First-principles data

At the transition-state theory on optB88-vdW//r2SCAN+rVV10 level, the reaction [C5H7O2]* + Ru(EtCp)2 → EtCp* + [C5H7O2]Ru(EtCp)* (Ru(EtCp)2 = bis(ethylcyclopentadienyl)ruthenium) at a full inhibitor layer of acetylacetone (enol) (bound by Hacac + OH* → C5H7O2* + H2O; 3.3 per nm²) on amorphous HfO2 surface bearing 6.7 OH groups per nm² (surface cell area 1.19 nm², p = 10 Pa) (remark: not checked against measurements; crowded by its periodic images; from a constrained structure, not a true saddle; one patch of a glass that a learned potential made; with estimated vibrations) shows a log10 of the rate constant from the adsorbed state in s⁻¹ at 250 °C of -30.0.
According to transition-state theory on ωB97M-V//r2SCAN+rVV10, the reaction O-H* + Si2H6 → O-SiH3* + SiH4 on amorphous SiO2 surface bearing 4.1 OH groups per nm² (surface cell area 1.45 nm², p = 10 Pa) (remark: r2SCAN+rVV10 missed its lab check on sticking probabilities; a higher saddle may lie on the way; an unconfirmed saddle; one patch of a glass that a learned potential made; the slab has a lower form; with estimated vibrations) has a log10 of the rate constant from the adsorbed state in s⁻¹ at 250 °C of -6.8.
At the transition-state theory on rev-vdW-DF2//r2SCAN+rVV10 level, the reaction RuO4 → RuO3* + O* at a full inhibitor layer of benzenethiol (bound by PhSH → C6H5S* + ½ H2; 5.4 per nm²), less one molecule per cell, on clean Cu(111) (surface cell area 1.48 nm², p = 10 Pa) (remark: not checked against measurements; from a constrained structure, not a true saddle; the adsorbed precursor is ionized, so this holds only at about one per cell; the inhibitors move aside, over an unknown barrier; the top may be a constrained point on the way into the layer; with estimated vibrations) shows a log10 of the rate constant from the adsorbed state in s⁻¹ at 250 °C of 1.5.
At the transition-state theory on optB88-vdW//r2SCAN+rVV10 level, the reaction Mo(cht)(CO)3 → C10H7MoO3* + H* (by C-H scission; Mo(cht)(CO)3 = tricarbonyl(cycloheptatriene)molybdenum) at a full inhibitor layer of acetylacetone (enol) (bound by Hacac → C5H7O2* + ½ H2; 2.7 per nm²) on clean W(110) (surface cell area 1.48 nm², p = 10 Pa) (remark: not checked against measurements; with estimated vibrations) shows a log10 of the rate constant from the adsorbed state in s⁻¹ at 250 °C of -17.1.